4H-SiC (P63mc), interstitial Ti, net spin 1 μB at charge +3 and 2 μB at charge +2 by r²SCAN (remark: such values missed their lab check) => 0 K emission peak width (FWHM) for capture of a CBM electron by the +3 charge state 0.39 eV
α-quartz SiO2 (P3221, no. 154), Os_{Si}, net spin 2 μB at charge -2 and 3 μB at charge -3 by r²SCAN (remark: a lower electronic state was found; an unsure charge correction; such values missed their lab check) => emission bandwidth at 0 K for hole capture by a center of charge -3 0.58 eV
monoclinic HfO2 (P21/c, no. 14), H_{i}-N_{i} associate, net spin 1 μB at charge +1 and 0 μB at charge 0, in a metastable form at charge 0 by HISS (remark: one charge is never the lowest (negative U); such values missed their lab check) => 0 K emission peak width (FWHM) for capture of a CBM electron by the +1 charge state 0.62 eV
β-Si3N4, Hg_{Si}, net spin 1 μB at charge -1 and 0 μB at charge -2 by r²SCAN (remark: such values missed their lab check) => 0 K emission peak width (FWHM) for capture of a CBM electron by the -1 charge state 0.51 eV, emission bandwidth at 0 K for hole capture by a center of charge -2 0.46 eV
zinc-blende SiGe (F-43m), interstitial B, an ordered alloy, net spin 1 μB at charge 0 and 0 μB at charge -1, in a metastable form at charge -1 by HISS (remark: one charge is never the lowest (negative U); a lower electronic state was found; such values missed their lab check) => emission bandwidth at 0 K for hole capture by a center of charge -1 0.13 eV
InGaZnO4 (P2/m, no. 10), Al_{Ga}-V_{O} associate, with its cations ordered, on the O site with 1 Ga + 3 In neighbours at a mean 2.15 Å, net spin 1 μB at charge +1 and 0 μB at charge 0, in a metastable form at charge 0 by HISS (remark: one charge is never the lowest (negative U); the pair isn't bound at some charges; such values missed their lab check) => emission bandwidth at 0 K for hole capture by a center of charge 0 0.47 eV
wurtzite GaN (P63mc, no. 186), Ti_{Ga}, net spin 0 μB at charge +1 and 1 μB at charge 0 by DD-r2SCAN (remark: such values missed their lab check) => emission bandwidth at 0 K for hole capture by a center of charge 0 0.52 eV
diamond cubic Si (Fd-3m, no. 227), Au_{Si}-F_{i} associate, net spin 1 μB at charge +1 and 2 μB at charge 0 by DD-r2SCAN (remark: it has rearranged away from the named sites; the spin is unsure; such values missed their lab check) => 0 K emission peak width (FWHM) for capture of a CBM electron by the +1 charge state 0.08 eV, emission bandwidth at 0 K for hole capture by a center of charge 0 0.08 eV